Calculated properties

formula, space group, theory, volume [Å³/atom]
monoclinic AuAgBr₃Cl, "Cc, #9", r²SCAN+rVV10, 26.7
hexagonal TlZn₅Ba₅, "P6̄m2, #187", r2SCAN meta-GGA, 31.9
orthorhombic ThTl₂F₆, "Pccm, #49", r2SCAN meta-GGA, 23.5
NiMnO3, Cmmm, r²SCAN+U, 9.6